Simulation summary

Formula; Space group; System; Theory; Remark; Defect formation energy [eV]
Y4GeBi2Te; P2/m; neutral Bi-on-Te antisite, 32-atom cell, from the pure elements; DFT (LDA); doubtful: it includes the strain energy of another functional's geometry; 1.23
Mg₂Rh₂Zn; P4/mbm; neutral Mg interstitial (Mgᵢ), 40-atom cell, chemical potentials of the pure elements; r2SCAN+SOC; doubtful: it includes the strain energy of another functional's geometry; -0.22
In₂Al₂PSb₃; P4̄m2; neutral Sb-on-P antisite (Sb_P), 32-atom cell, chemical potentials of the pure elements; PBEsol+D3; doubtful: it includes the strain energy of another functional's geometry; 0.11
TaRu₃IrCo₃; P4̄m2; neutral Ir vacancy (V_Ir), 32-atom cell, chemical potentials of the pure elements; DFT-PBEsol; -; 2.78